First-principles data

At the DFT (LDA) level, the (100) facet of BZrN2Cl [I-4m2] (7.8 Å thick layer) shows a valence band maximum below the vacuum level of 6.70 eV.
According to DFT-r2SCAN, the (010) facet of Cd3ZnS2Se2 [Amm2] (10.5 Å thick layer) has a valence band maximum below the vacuum level of 5.29 eV.
According to DFT (LDA), a freestanding sheet of GeBi2Se4 [R3m] (number of layers: 1) (remark: doubtful) has a valence band maximum below the vacuum level of 5.02 eV.
At the DFT (LDA) level, the (010) facet of Ca2SiO4 [C2/c] (11.0 Å thick layer) shows a valence band maximum below the vacuum level of 6.50 eV.
According to DFT-HSE06, a sheet of ZrS2Br2 has a valence band maximum below the vacuum level of 6.83 eV.
According to DFT-PBEsol, the neutral S vacancy (next to 2 In and 1 Sc) in a sheet of ScInS3 (calculated in a cell of 20 atoms) (remark: doubtful) has a valence band maximum below the vacuum level of 6.28 eV.
At the HISS level, a (010) slab of AcLaS4 (roughly 8 angstroms thick, using the ordered phase's crystallographic axes, outermost actinium atoms replaced by scandium) shows a valence band maximum below the vacuum level of 5.60 eV.
At the HSEsol level, the (11-20) surface of Ca2Cu2AsSb [P-6m2] (4.3 Å film) (remark: doubtful: this k-mesh is coarse for a metal) shows a valence band maximum below the vacuum level of 4.37 eV.
According to DFT-PBEsol, the (11-20) facet of GaAl3N2P2 [P3m1] (8.7 Å thick layer) has a valence band maximum below the vacuum level of 5.12 eV.
According to DFT-r2SCAN, the (100) facet of InGa4PAs4 [Imm2] (8.1 Å thick layer) has a valence band maximum below the vacuum level of 5.11 eV.
At the DFT-PBEsol level, the (100) facet of YZnSbO [P4/nmm] (4.0 Å thick layer) shows a valence band maximum below the vacuum level of 3.48 eV.
At the DFT-PBEsol level, the (010) surface of ThZrTiO6 [Cm] (7.8 Å film) shows a valence band maximum below the vacuum level of 6.13 eV.
At the DFT-PBEsol level, a (100) film of Na2Tl3Br5 (about 13 Å thick (on the ordered crystal's own axes), with In for the outermost Tl) shows a valence band maximum below the vacuum level of 5.84 eV.
At the HSE12 level, the (010) surface of Sr5CaO6 [C2/m] (16.1 Å film) shows a valence band maximum below the vacuum level of 4.06 eV.
According to TASK, a freestanding sheet of Sc2S3 has a valence band maximum below the vacuum level of 7.57 eV.
At the DFT-r2SCAN level, the (110) facet of Zn2PAt [I-42d] (4.2 Å thick layer) shows a valence band maximum below the vacuum level of 5.88 eV.